DFT results

Within r²SCAN+D3(BJ)-ATM, a 2D form of O5SeU (space group P2_1/m) (2 layers) is found to have a hole mass (harmonic mean over directions) of 2.928 m_e.

Within GGA-PBEsol, the (110) facet of Mn2As (dimanganese arsenide) (space group F-43m) (3.9 Å film) (remark: doubtful) is found to have a calculated band gap of 0.0 eV.

C2La6N (space group C2/m) was studied in GGA-PBEsol, where its formation energy equals -0.4 eV per atom.

Ge4Pd2Pt(11-20) (space group R-3m) (9.8 Å film) was studied in r²SCAN, where its work function equals 4.7 eV.